CuHg2GaSe4 in I-42m, neutral Cu-on-Ga antisite, 32-atom cell, from the pure elements; PET-OMat-S+D3(BJ) (machine-learned potential); formation energy E_f 1.52 eV
Al2GeO5(001) surface in Cmcm, 14.2 Å film; DFT-HSE06; mean nearest-neighbour distance 1.807 Å; film thickness t from the outermost nuclear positions 12.46 Å; shortest interatomic distance d_min 1.711 Å
ordered Hf0.5Zr0.5Nb2Al4 in P4/mmm; SevenNet-0 (machine-learned potential); isotropic shear modulus μ (Hill approximation) 24.47 GPa; Hill-averaged Young's modulus 68.87 GPa; highest Γ-point phonon frequency of the simulation cell 405.0 cm⁻¹; mixing enthalpy with respect to I4/mmm ZrNb2Al4 and I4/mmm HfNb2Al4 0.214 meV atom⁻¹; ν (Hill average) 0.407; longitudinal acoustic velocity (polycrystalline average) 5.239 km s⁻¹
CrRu5 in P-62m; PET-OMat-S (machine-learned potential); formation energy from the elements 0.01 eV per atom